At the rev-vdW-DF2 level, Ni(iPr-amd)2 adsorbed on Ni/Si-terminated NiSi(111) precovered with 1.3 N(CH3)2 per nm² (1.54 nm² cell, iPr-amd: N,N'-diisopropylacetamidinate) (remark: the layer rearranges into a higher form than its reference, and a lower one may exist) shows a shortest bond from adsorbate Ni to surface Si of 2.21 Å, a shortest bond from adsorbate Ni to surface Ni of 2.69 Å, a shortest bond from adsorbate N to surface Si of 1.83 Å, a longest C-C bond length within the adsorbate of 1.54 Å, a longest Ni-N bond length within the adsorbate of 2.25 Å and a longest C-N bond length within the adsorbate of 1.50 Å.